Computed values

- Co$_{4}$Ni$_{2}$Pt$_{3}$Cu (No. 8): DFT (PBEsol) mean distance from Ni to its 12 nearest neighbours 2.593 Å, mean distance from Pt to its 12 nearest neighbours 2.619 Å
- Cs$_{3}$PtO$_{4}$ (No. 139), (100) slab, 6.7 Å thick film: DFT (PBEsol) work function 3.80 eV
- BaO, (10-10) film, about 8 Å thick: HISS+SOC ionization potential 3.85 eV
- BaAl$_{2}$Se$_{2}$Te$_{2}$ (No. 66), neutral V$_\text{Al}$, periodic cell with 28 atoms: DFT (PBEsol) computed widest gap near the Fermi level 0.855 eV, computed gap between filled and empty levels 0.234 eV
- LaFeSn$_{3}$ (No. 107): r2SCAN meta-GGA computed band gap 0.00 eV
- Bi$_{5}$SbSe$_{2}$Te$_{7}$ (No. 8), 2D sheet, layer number N = 1: HSE06+D3 cleavage energy 0.25 J/m2
- BaZn$_{2}$InSn (No. 129), (100) slab, 4.6 Å thick film: HISS work function 3.51 eV
- BaMgAgGe2 (I-4m2), (100) surface, 6.8 Å film: r²SCAN+SOC (remark: doubtful: it includes the strain energy of another functional's geometry) surface energy 0.95 J/m2
- Fe$_{3}$PdPtNi$_{2}$ (No. 2): MACE-MPA-0 (machine-learned potential) formation energy -0.07 eV/atom
- Y2ScNiCu2Al3 (Amm2), Au substituting for Cu, 1 in 8: HSE06 hybrid DFT density of states within about 0.4 eV of the Fermi level 0.481 states/eV per atom
- InAl$_{4}$As$_{4}$Sb (No. 160), (11$\bar{2}$0) slab, 6.2 Å thick film: DFT (PBEsol) ionization potential 5.15 eV
- Sc4ZrNi5 (P4/mmm), (101) surface, 12.2 Å film: DFT (PBEsol) surface energy 2.00 J/m2
- TiSn3S7Se (Pm), sheet, 2 layers: r²SCAN+D3(BJ) computed smallest direct gap 0.956 eV
- PdGeS (No. 29), Tl$_\text{Ge}$, 1 in every 8 substituted: SevenNet-0 (machine-learned potential) substitution energy 0.68 eV
- GeSi$_{5}$C$_{2}$ (No. 156), P$_\text{C}$ (next to 4 Si), 1 in every 8 substituted: MS-PBEl density of states within about 0.4 eV of the Fermi level 0.167 states/eV per atom
- ScTe$_{2}$ (No. 71): r2SCAN meta-GGA (remark: without LO-TO splitting) highest zone-center phonon 239 cm-1
- PtCuZn$_{3}$ (No. 15), (001) slab, 8.7 Å thick film: HISS computed band gap 0.00 eV
- Cr (Im-3m): DFT (PBEsol) density of states within about 0.4 eV of the Fermi level 0.784 states/eV per atom
- KNa$_{2}$YCl$_{6}$ (No. 148): DD-r²SCANH computed band gap 8.98 eV
- Zr$_{6}$ZnSb$_{2}$ (No. 189), (10$\bar{1}$0) slab, 19.8 Å thick film: MACE-MPA-0 (machine-learned potential) surface energy 1.30 J/m2
- Cd3SnSe4 (I-42m), (100) surface, 15.6 Å film: HSE06 hybrid DFT computed band gap 0.59 eV
- Ni$_{3}$Bi$_{2}$Te$_{2}$ (No. 12), (001) slab, 11.5 Å thick film: HSE06 hybrid DFT (remark: doubtful: it includes the strain energy of another functional's geometry) surface energy 0.39 J/m2
- Mg$_{2}$Ir$_{5}$B$_{2}$As (No. 127), F$_\text{B}$, 1 in every 12 substituted: rev-vdW-DF2 density of states within about 0.4 eV of the Fermi level 0.310 states/eV per atom
- VNi$_{2}$Al (No. 123), neutral Vac$_\text{V}$, 32-atom supercell, elemental reference states: HSE06 hybrid DFT (remark: doubtful: it includes the strain energy of another functional's geometry) formation energy 2.24 eV